{"compound": "Ca2ClP", "space_group": "#166", "method": "PBEsol", "electron effective mass [m_e]": 0.45}
{"compound": "Cl3H4NPb", "space_group": "#146", "method": "mBJ", "electron effective mass [m_e]": 0.64}
{"compound": "AlGaPSb", "space_group": "#115", "method": "r²SCAN", "electron effective mass [m_e]": 0.15}
{"compound": "ScGa3Al4N8", "space_group": "P3m1", "method": "LDA", "electron effective mass [m_e]": 0.95}
{"compound": "O4ScV", "space_group": "#13", "method": "PBEsol", "electron effective mass [m_e]": 3.00}
{"compound": "Ca2CdMgO4", "space_group": "#160", "method": "HSE06", "electron effective mass [m_e]": 0.39}
{"compound": "BeCd4S4Se", "space_group": "#160", "method": "SG4", "electron effective mass [m_e]": 0.13}
{"compound": "PbSe2Te2Zn3", "space_group": "#35", "method": "r²SCAN", "electron effective mass [m_e]": 0.29}